Computed values

crystal  case  functional  remark  QTAIM charge of the reacting Ru atom at the transition state [e]  QTAIM charge of the reacting C atom at the transition state [e]  QTAIM charge of the reacting H atom at the transition state [e]
clean Ru(0001)  reaction Hf(NMe2)4 → C8H23HfN4* + H* (by C-H scission; Hf(NMe2)4 = tetrakis(dimethylamido)hafnium) at a full inhibitor layer of methoxytrimethylsilane (bound by SiMe3(OMe) → SiC4H11O* + ½ H2; 2.5 per nm²), less one molecule per cell,, 1.57 nm² supercell  r²SCAN+rVV10  an unconfirmed saddle; the inhibitors move aside, over an unknown barrier  0.06  0.24  -0.01